First-principles data

1. a Si dangling bond (backed by three Si) near the interface of SiO2 on Si(001) under 1.5% biaxial compression, 0.9 Å into the Si from interface 2: HSE06 (remark: one site in one model) net spin moment (charge state 0) 1 μB, length of the Si atom's shortest bond, to Si (charge state 0) 2.327 Å, intrinsic atomic orbital (IAO) charge of the Si atom (charge state 0) -0.01 e, largest Hirshfeld spin of one atom, on Si (charge state 0) 0.56 μB
2. hydrogenated a-SiCN containing 39 atom % H (Si36N22C28H54 supercell), reaction Si-H + NH3 → Si-NH2 + H2 of one molecule with one Si-H bond, at one 1.5 Å bond picked for a low transition state, with the attacked Si bonded to 2 H, 1 N and 1 C, and the leaving H to 1 Si, at the transition state: r2SCAN+rVV10 (remark: the glass is a bond-switching model; the highest of 2 saddles) Bader charge of the attacked Si 2.83 e, Bader charge of the leaving H -0.61 e, Bader charge of the molecule's N -1.43 e, Bader charge of the transferred H 0.48 e